Calculated properties

Si monovacancy near the interface between HfSiO4 and Si(001), at a depth of 8.6 Å in the Si from interface 1, between its upper (001) surface and HfSiO4, site bound to 4 Si by HSE06 (remark: one site in one model; the defect moves or rebonds away from this site; not converged with the cell's size; this method missed its lab check) → Et − Ev (-1/-2), a-HfSiO4 3.86 eV, E_CBM(a-HfSiO4) − ε(-1/-2) 2.04 eV